DFT results

We ran r²SCAN ΔSCF on r²SCAN+rVV10 geometries on a surface Zr atom (bonded to 6 O, and to F of the adsorbate; 1.3 Å below the adsorbate-free surface's top heavy atom; one of 2 alike) beside reacted SiF4 (split into F3Si (on O and Zr) and F (on Zr)) on bare, unpassivated (-111) surface of the monoclinic polymorph of ZrO<sub>2</sub> (areal coverage of 0.75 per square nanometer) (remark: its lab check passed, but had no case like this; its calibration, in a metal, may not carry over; other products may be lower; less sure for a transition metal in a compound) and found that its Zr 3d5/2 core-electron binding energy (CEBE) from the adsorbate-free substrate's vacuum level on a scale anchored to one measured line is 186.86 eV.